Computed values

According to rev-vdW-DF2//r²SCAN+rVV10, the reaction O-Ni(acac)* + H2O → O-Ni(OH)* + Hacac (co-reactant's ligand exchange; following O-H* + Ni(acac)2 → O-Ni(acac)* + Hacac; the grafted Ni is bonded to one O and one OH of the surface) on α-cristobalite SiO2(101) with 4.9 single silanols per nm² (1.63 nm² cell) (remark: r2SCAN+rVV10 missed its lab check on barriers; the saddle may be that of another motion) has an activation barrier (from the adsorbed state) of 1.64 eV, a transition-state energy (relative to the separated reactants) of 0.99 eV and an overall barrier (largest rise from any state to a later one, desorption included) of 2.05 eV.